DFT results

We ran MACE-MPA-0 (machine-learned potential) on Zr2VN3 (space group C2/m) and found that its bulk modulus is 238 GPa.
When Pb3GeS4 (space group Cm) (at 3 GPa) is calculated with rev-vdW-DF2, the reciprocal of the direction-averaged inverse hole effective mass is 0.218 m0.